{"formula": "MoTaO4", "sg": "P2/c, No. 13", "xc": "r2SCANh", "largest site-resolved magnetic moment [μ_B]": 1.62, "volume magnetization μ_0M [T]": 0.00}